a-Al2O3 with an OH site density of 7.2 sites/nm², RuO4 adsorbed, 1.11 nm² cell, gas at 10 Pa by transition-state theory on HSE06-D3(BJ)//r2SCAN+rVV10 (remark: not checked against measurements; includes a surface proton's move; one patch of a glass that a learned potential made; the slab has a lower form) -> log10 of the equilibrium fractional coverage by the intact molecule at 250 °C, ignoring reactions -4.1
β-Si3N4(0001) with mixed OH/NH termination (6.0 and 6.0 groups per nm², respectively), MoF6 adsorbed, 1.50 nm² cell, gas at 10 Pa by transition-state theory on r2SCAN+rVV10 (remark: not checked against measurements; includes a surface proton's move; the slab has a lower form) -> log10 of the equilibrium fractional coverage by the intact molecule at 250 °C, ignoring reactions -6.5
clean ruthenium (0001) surface, trichloro(cyclopentadienyl)hafnium adsorbed on a full inhibitor layer of aniline (bound by aniline → C6H6N* + ½ H2; 1.9 per nm²), less one molecule per cell,, 1.57 nm² cell, gas at 10 Pa by transition-state theory on rev-vdW-DF2//r2SCAN+rVV10 (remark: not checked against measurements; with estimated vibrations) -> log10 of the equilibrium fractional coverage by the intact molecule at 250 °C, ignoring reactions 0.0
a-SiO2 with an OH site density of 4.1 sites/nm², tetrakis(dimethylamido)hafnium adsorbed on a full inhibitor layer of butyltrihydroxysilane (bound by Si(nBu)(OH)3 + H* → SiC4H11O2* + H2O; 2.8 per nm²), less one molecule per cell,, 1.45 nm² cell, gas at 10 Pa by transition-state theory on rev-vdW-DF2//r2SCAN+rVV10 (remark: not checked against measurements; a better pose may have been missed; one patch of a glass that a learned potential made; the slab has a lower form; with estimated vibrations) -> log10 of the equilibrium fractional coverage by the intact molecule at 250 °C, ignoring reactions -10.4
clean tungsten (110) surface, HfCl4 adsorbed on a full inhibitor layer of trichloro(propyl)silane (bound by Si(nPr)Cl3 → SiC3H7* + 3 Cl*; 1.3 per nm²), less one molecule per cell,, 1.48 nm² cell, gas at 10 Pa by transition-state theory on r2SCAN+rVV10 (remark: not checked against measurements; with estimated vibrations) -> log10 of the equilibrium fractional coverage by the intact molecule at 250 °C, ignoring reactions 0.0
amorphous HfO2 with 6.7 OH per nm², (cyclopentadienyl)tris(dimethylamido)hafnium adsorbed on a full inhibitor layer of butanoic acid (bound by nPrCOOH + OH* → C4H7O2* + H2O; 5.0 per nm²), 1.19 nm² cell, gas at 10 Pa by transition-state theory on r2SCAN+rVV10 (remark: not checked against measurements; one patch of a glass that a learned potential made; with estimated vibrations) -> log10 of the equilibrium fractional coverage by the intact molecule at 250 °C, ignoring reactions -8.6
amorphous TiO2 with 4.1 OH per nm², H2O adsorbed on a full inhibitor layer of acetic acid (bound by AcOH + OH* → C2H3O2* + H2O; 4.1 per nm²), 1.46 nm² cell, gas at 10 Pa by transition-state theory on rev-vdW-DF2//r2SCAN+rVV10 (remark: r2SCAN+rVV10 missed its lab check on layers' densities and losses; includes a rearrangement of the surface; one patch of a glass that a learned potential made) -> log10 of the equilibrium fractional coverage by the intact molecule at 250 °C, ignoring reactions -6.7
bare (100) face of TiN, bis(cyclopentadienyl)ruthenium adsorbed on a full inhibitor layer of 3-hexyne (bound by hexyne → C6H9* + ½ H2; 2.8 per nm²), less one molecule per cell,, 1.78 nm² cell, gas at 10 Pa by transition-state theory on rev-vdW-DF2//r2SCAN+rVV10 (remark: not checked against measurements; with estimated vibrations) -> log10 of the equilibrium fractional coverage by the intact molecule at 250 °C, ignoring reactions -5.8
model native oxide of Cu: Cu2O(100), bridging OH coverage 5.6 per nm², HfCl4 adsorbed on a full inhibitor layer of acetic acid (bound by AcOH + OH* → C2H3O2* + H2O; 5.6 per nm²), 1.43 nm² cell, gas at 10 Pa by transition-state theory on optB88-vdW//r2SCAN+rVV10 (remark: not checked against measurements; with estimated vibrations) -> log10 of the equilibrium fractional coverage by the intact molecule at 250 °C, ignoring reactions 0.0